r²SCAN+rVV10 gives the Bi₃Cu₂Sb₃O₁₄ (213̄1) surface in #166 a surface formation energy of 1.1 J m-2.
HSE predicts that wolframite-type ScTaO₄ has a theoretical smallest direct gap of 5.83 eV, a density of 6.91 g/cm³ and an energy above the convex hull of competing phases of -68 meV/atom.